* Pb at the Σ5 (210)[001] symmetric tilt grain boundary in fcc Cu, substituting for Cu 2.6 Å from the boundary plane, one solute atom per 0.86 nm²: r2SCAN meta-GGA (remark: this method missed its lab check) E_seg relative to a substitutional site in bulk Cu (negative if bound) -0.23 eV
* perovskite SrTiO3 with 4 Ba for Sr in 8 formula units, one quasi-random cell, (110) film at +2% biaxial strain, space group Cc, pseudocubic axes a ≤ b: DFT (PBEsol) (remark: the same calculation in PBEsol on the r2SCAN+rVV10 structure missed its lab check; for one orientation of the dopants) optical relative permittivity parallel to a 5.91, high-frequency relative permittivity ε∞ in the b direction 5.91, ε∞ along c 5.64
* elementary step CH₂CH(O)CHCH* + * → CH₂CH(O)CHC* + H* on Ir(111): harmonic transition-state theory on rev-vdW-DF2 (remark: this method missed its lab check on barriers) log10 kf(200 °C) in s⁻¹ 12.3, log10 kf(300 °C) in s⁻¹ 12.4, log10 kf(400 °C) in s⁻¹ 12.5, log10 of the backward rate constant in site⁻¹ s⁻¹ at 300 °C and unit coverages 8.3
* gas-phase dissociative ionization e⁻ + SiMe(OMe)2 → SiMe(OMe) + OCH3⁺ (rearranged) + 2 e⁻: r2SCAN-D4//ωB97X-D3(BJ) (remark: not checked against measurements) thermochemical threshold at 0 K 10.83 eV
* t-phase (P42/nmc) HfO₂ containing 12.5 at.% Y on a cation basis and compensating V_O on 3.12% of the O sites, with Y successively filling adjacent cation planes parallel to (001) of the polar phase, σ = 0, Hf₂₈Y₄O₆₂ supercell: r2SCAN+rVV10 (remark: the tetragonal cell is distorted, and is tetragonal only on average) mean qB(Y) 2.26 e, mean qB(Hf) 2.73 e, mean qB(O) -1.38 e
* amorphous Al₂O₃ with 7.2 OH/nm², bis(cyclopentadienyl)dihydridomolybdenum adsorbed on a full inhibitor layer of (dimethylamino)trimethylsilane (bound by SiMe3(NMe2) + H* → SiC3H9* + C2H7N; 2.7 per nm²), 1.11 nm² periodic slab, gas held at 10 Pa: transition-state theory on optB88-vdW//r2SCAN+rVV10 (remark: not checked against measurements; one patch of a glass that a learned potential made; the slab has a lower form; with estimated vibrations) log₁₀ of the equilibrium fractional surface coverage of the undissociated molecule at 250 °C, reactions excluded -5.7
* In-Ga-Zn oxide (amorphous, 2:2:1 metal atomic ratio), Ga atom (bonded to 4 O at 1.84 to 1.88 Å), defect-free quenched configuration #2: r2SCAN with semicore states (remark: such values missed their lab check; a learned potential made the glass) C_Q(⁷¹Ga) 9.9 MHz
* Si–O bond-breaking step in the wet etching of SiO₂ (modeled by the SiF₃-OSiH₃ cluster) by aqueous HF with HCl, 3 additional explicit water molecules, 1 M preassociated etchant, associative pathway: r2SCAN-D4/SMD//B3LYP-D4 (remark: this method missed its lab check) Gibbs free energy of the reactant complex relative to the separated reactants at 25 °C 22.6 kJ/mol, ΔG‡(TS1) vs. separated reactants (Si–F formation + H transfer, 25 °C) 34.0 kJ/mol, G_rel of the 1st intermediate (adduct, T = 25 °C, referenced to separated reactants) 23.9 kJ/mol, Gibbs free energy of the second intermediate (adduct) relative to the separated reactants at 25 °C 32.1 kJ/mol, relative free energy ΔG of the adduct INT3 at 25 °C with the separated reactants as reference 16.8 kJ/mol, G_rel of TS4 (Si-O scission, H transfer, T = 25 °C, isolated reactants as zero) 40.2 kJ/mol
* Co (P63/mmc), cleavage on the (10-10) plane, cut between atomic planes 1.42 Å apart: DFT (PBEsol) tensile stress across the cleavage plane when rigidly opened by 1.05 Å 27.0 GPa, tensile stress across the cleavage plane when rigidly opened by 1.4 Å 19.3 GPa, tensile stress across the cleavage plane when rigidly opened by 1.9 Å 10.8 GPa, tensile stress across the cleavage plane when rigidly opened by 2.6 Å 4.11 GPa, tensile stress across the cleavage plane when rigidly opened by 3.6 Å 0.65 GPa
* bare CoSi2(111), ending in a Si-Co-Si trilayer, surface Si atom (bonded to H, 3 Co and Si; level with the adsorbate-free surface's top heavy atom) beside reacted H2 (split into 2 × H (on Co and Si)), coverage 0.91 per nm²: r2SCAN on r2SCAN+rVV10 geometries (remark: other products may be lower) ground-state Bader charge of Si 0.84 e, final-state Bader charge of Si, including the core-hole charge -0.19 e
* InGaZnO₄ in the amorphous state, O atom (bonded to 2 Ga and 2 Zn; to 1 In, 1 Ga and 2 Zn without the defect; 2.13 Å from the defect) at an O vacancy (charge +2; the missing O was bonded to 2 Ga and 1 Zn; nearest metals Zn at 1.6 Å, Ga at 2.3 Å, Ga at 2.3 Å, Ga at 2.6 Å and Ga at 3.2 Å): LAK on r2SCAN geometries (remark: such values missed their lab check; a learned potential made the glass; the sign means little, as η is near 1) C_Q (e²qQ/h) of ¹⁷O -2.55 MHz
* Nb (Im-3m), free-standing 0.7 nm thick (110) film, 3 atomic layers, 300 K, current along [001]: RPBE on rescaled r2SCAN geometries (remark: not checked against measurements) ballistic-limit G/W 15.6 G₀/nm, Sharvin conductance per unit cross section GSh/A 1.71 ×10¹⁵ S/m², area-normalized ballistic conductance relative to bulk 0.901, conductivity relative to bulk at the same constant relaxation time 0.898
* isolated Ne⁰–Ba⁰ atom pair, lowest potential curve found, separated-atom asymptote set to zero: scalar-relativistic MP2 (remark: not checked against measurements; the basis may hold a barely bound electron too tightly) E_int at R = 0.35 Å 2799.1 eV
* Ge-Si bond breaking by H2O in the water-solvated Ge(SiH₃)(OH)₂-SiH₃ cluster model of SiGe, associative reaction in pure water with 3 more waters included explicitly: PBE0-D3(BJ)/SMD//B3LYP-D4 (remark: this method missed its lab check) Gibbs free energy of the reactant complex relative to the separated reactants at 25 °C 4.4 kJ/mol, G_rel of the 1st intermediate (adduct, T = 25 °C, referenced to separated reactants) 97.3 kJ/mol, G(TS2) − G(separated reactants) for the Ge–Si bond-breaking step at 25 °C 151.4 kJ/mol, G(INT2) − G(separated reactants) at 25 °C (bond broken, new group on the center) 144.1 kJ/mol, G(product complex) − G(separated reactants) at 25 °C 0.3 kJ/mol
* N on O's site in amorphous In-Ga oxide (In:Ga = 1:2), at an O site originally bonded to Ga at 1.81 Å, Ga at 1.86 Å, In at 2.06 Å: HISS (remark: a learned potential made the glass; not checked against measurements, and a related check on crystals missed; one site in one model) charge-state transition level (+/-) under the CBM 1.47 eV, charge-state transition level (+/-) referenced to the VBM 2.41 eV
* gas-phase silylation reaction MoF₆ + Si₂H₆ → Mo(SiH₃)F₅ + SiH₃F: r2SCAN-D4//ωB97X-D3(BJ) (remark: not checked against measurements) molar reaction enthalpy ΔrH at T = 298 K -9.0 kJ/mol
* second transition state (TS2) in the mechanism by which H₂SO₄ cleaves the Si–O bond of Si(OH)₂F-OSi(OH)₃ (a cluster representing SiO₂) in water, 3 further explicit waters, etchant at 1 mol/L, its parts already together, associative path; at this point: H transfer: ωB97M-V/SMD//B3LYP-D4 Si-O WBO (bond to leaving group) 0.38, q_IAO(central Si) 1.93 e, IAO-derived partial atomic charge on the O being displaced -0.92 e
* nitrogen substituting for oxygen near the interface of amorphous SiO₂ on amorphous InGaZnO₄, model 2, a-SiO₂ side of interface 1, d = 1.8 Å: HISS (remark: one site in one model; shallow levels aren't counted) stable charge state at the a-InGaZnO₄ VBM 2 e, thermodynamically stable charge state for EF at the a-InGaZnO₄ CBM -1 e
* In-Ga-Zn oxide (amorphous, 3:1:1 metal atomic ratio), O atom (bonded to 3 In; 3.96 Å from the defect) at an O vacancy (charge +2; the missing O was bonded to 2 In and 1 Ga; nearest metals Ga at 1.9 Å, In at 2.2 Å, In at 2.2 Å, In at 3.4 Å and In at 3.8 Å): r2SCAN meta-GGA (remark: such values missed their lab check; a learned potential made the glass; includes a lasting rearrangement of the glass) C_Q (e²qQ/h) of ¹⁷O -2.96 MHz, asymmetry parameter η of the electric field gradient tensor 0.36
* Si₂N₂O in the amorphous state, reaction Si-N + HF → Si-F + H-N of one molecule with one Si-N bond, at one 1.75 Å bond picked as typical, with the attacked Si bonded to 2 O and 2 N, and the leaving N to 3 Si at angles of 131° and 132° to the bond, at the transition state: r2SCAN+rVV10 (remark: a learned potential made the glass) net charge on the attacked Si by Bader partitioning 3.18 e, net Bader charge on the departing N -2.10 e, QTAIM charge of the molecule's F atom -0.81 e, net atomic charge of the transferred H from Bader analysis 0.56 e
* gaseous LaH(NHMe)2, name: hydridobis(methylamido)lanthanum: r2SCAN-D4//ωB97X-D3(BJ) (remark: not checked against measurements) VIE 7.31 eV, AIE (cation rearranges) 5.85 eV, vertical electron affinity EA_v 0.32 eV, AEA 0.43 eV, anion vertical detachment energy 0.50 eV
* cluster of 2 Ni atoms on Ta(110), most stable isomer lying flat on the surface: r2SCAN+rVV10 smallest Ni-Ni separation within the cluster 2.59 Å, nearest-neighbor distance to a surface Ta atom 2.42 Å, Bader charge transfer from the cluster to the support (positive when the cluster loses electrons) -1.22 e, net spin magnetisation of the cluster by Hirshfeld partitioning 0.0 μB, cluster–support adhesion energy, E_adh (gas-phase cluster fixed in the adsorbed geometry as reference, positive for binding) 8.38 eV
* BHOH* → BH* + OH* on Mo(110): rev-vdW-DF2 (remark: this method missed its lab check) activation energy from the adsorbed reactant 0.97 eV
* monoclinic hafnium oxide, Sn_Hf-Al_Hf associate, charge -1, atom: O with 1 Al at 1.92 Å, 1 Sn at 2.07 Å and 1 Hf at 2.14 Å, 1.9 Å from the defect: HSE06 ΔSCF on r2SCAN geometries (remark: such values missed their lab check) oxygen 1s core-electron binding energy minus its value at the same site in the defect-free lattice -0.33 eV, O 1s XPS chemical shift vs. the mean of all oxygen sites in the defect-free crystal -0.59 eV
* Si dangling bond (backed by two Si and one O) with added H near the interface of HfO2/SiO2 on Si(001) (model 2), depth 0.6 Å in the Si, lower (001) face against SiO₂, interface 4: r2SCAN meta-GGA (remark: one site in one model; a lower structure may be missing; the same calculation in HSE06 missed its lab check) energy released on trapping interstitial hydrogen from 6.5 Å inside the silicon (positive if bound, Fermi energy at the silicon valence band top) 2.38 eV, energy gained on trapping H from an interstitial site 6.5 Å deep in the Si with EF at Si midgap 2.75 eV, energy released on capture of an interstitial H atom from 6.5 Å inside the Si (EC − EF = 0 in Si) 2.69 eV
* polar dissociation of an isolated MoOCl(NH₂) molecule to MoO(NH₂)⁺ and Cl⁻ by electron impact: PBE0-D3(BJ)//ωB97X-D3(BJ) (remark: not checked against measurements; a ground state's spin is unsure) thermochemical threshold at 0 K 8.52 eV
* aluminum nitride (AlN), Ti_Al defect, charge state +1, free-carrier scattering neglected, defect concentration 1 × 10²⁰ cm⁻³, T = 300 K, RTA: r2SCAN + T-matrix and Boltzmann transport (remark: this method missed its lab check on dopants that give free carriers; the defect's scattering is probably a little low) ν at 50% cumulative κL 4.1 THz, cutoff phonon mean free path for 50% accumulation of κ_lat 410 nm
* GaAs (F-43m), 90° Shockley partial, Burgers vector 1/6⟨112⟩, line along ⟨110⟩, glide plane (111), core structure: glide set, with the single-period reconstruction, dipole array with cores 20 Å apart: r2SCAN meta-GGA (remark: not checked against measurements; the cell has little or no gap, so it may not be converged) d_min(Ga-As) at the As core 2.40 Å, largest Ga–As bond distance at the As core 2.55 Å, As-As bond length at the As core 2.71 Å
* solution-phase reaction SiF₂(SiH₃)₂ + S(O)₂(OH)(OOH) → SiF₂(SiH₃)(OSiH₃) + H₂SO₄ (solvent: water), solutes in molecular (undissociated) form, 1 M in pure water, implicit solvation only: r2SCAN-D4/SMD//B3LYP-D4 (remark: checked against only a few measurements) reaction free energy at 25 °C -553.6 kJ/mol
* monoclinic (P21/c) ZrO2 with Ga on 3.12% of the cation sites, Sc on 3.12% of the cation sites and compensating vacancies on 1.56% of the O sites, stress-free, one quasi-random Zr30GaScO63 cell: r2SCAN+rVV10 effective coordination number (ECN) of Ga 5.1, mean interatomic distance from Ga to its bonded neighbors 1.984 Å, effective coordination number (ECN) of Zr 6.7, mean interatomic distance from Zr to its bonded neighbors 2.138 Å, effective coordination number (ECN) of Sc 6.5, mean interatomic distance from Sc to its bonded neighbors 2.156 Å
* Ti on Mo's site beside an adatom of H in free-standing monolayer 2H-MoSe2: HSE06 hybrid DFT stable charge state at midgap Fermi level -1 e, highest accessible stable charge state q 0.00 e, stable charge state, min. -1 e
* bare W(100), one impact of a neutral 15 eV He atom, incident along the normal, on a line that passes 1.36 Å from W at the top and 1.23 Å from W 1.5 Å below the top, slab at 0 K, depths below the host's highest atom, negative above it: r2SCAN molecular dynamics (remark: one trajectory, not a mean) rise in potential energy 90 fs into the simulation 1.14 eV